crystal	space group	method	result	experiment
CaCrN2	R-3m	r2SCAN+rVV10	formation energy from the elements -0.94 eV/atom	-
Cs3TaS4	Pnma	an optimally tuned hybrid (PBE-based, with a spin-orbit correction)	calculated smallest vertical gap minus fundamental gap at the optimally tuned hybrid level 0.00 eV	-
YZrBi	I4/mmm	r²SCAN	formation energy from the elements -0.68 eV/atom	-
aluminum oxide chloride	I4/m	r²SCAN	calculated density 2.77 g cm⁻³; formation energy ΔEcp relative to the most competing phases 83 meV atom⁻¹; cohesive energy Ec 5.12 eV/atom	AlOCl (Pmmn): density = 2.6 g/cm³ (powder, X-ray density, X-ray diffraction)
CaMg2Bi2	P-3m1	r²SCAN	formation energy from the elements -0.70 eV/atom	-
Hg2Ni3F15	P1	r2SCAN+U	maximum local moment m_max 2.11 μ_B; magnetization 0.14 T	-
BeSiO3	Pbcm	HSE	calculated E_gap 7.58 eV	-
CaMgZr2N4	R-3m	HSE	calculated direct band gap 2.58 eV	-
ScTaN2	P63/mmc	r²SCAN	calculated density 9.83 g cm⁻³; cohesive energy Ec 7.26 eV/atom	-
C2H4O3Se	P-1	r2SCAN+rVV10	average volume per atom 10.3 Å³/atom	-
Sr(OH)2·H2O	Pmc21	r2SCAN+rVV10	calculated density 3.16 g cm⁻³; formation energy ΔEcp relative to the most competing phases -19 meV atom⁻¹; cohesive energy Ec 4.16 eV/atom	-
NbFeB	P-62m	r²SCAN	calculated density 7.94 g cm⁻³; cohesive energy Ec 6.27 eV/atom; total density of states (TDOS) at EF 0.40 per eV per atom	-
CrB-type HfNi	-	r²SCAN	calculated density 12.32 g cm⁻³; formation energy ΔEcp relative to the most competing phases -76 meV atom⁻¹; cohesive energy Ec 6.01 eV/atom; total density of states (TDOS) at EF 0.56 per eV per atom	-
iron(III) vanadate	Pnma	r2SCAN+U	net magnetic moment μ 0.00 Bohr magnetons per atom	-
CsTbS2	R-3m	r²SCAN	calculated density 5.04 g cm⁻³; formation energy ΔEcp relative to the most competing phases -143 meV atom⁻¹	-
orthorhombic YMnO3	Pnma	r2SCAN+U+rVV10	formation energy from the elements -3.05 eV/atom	-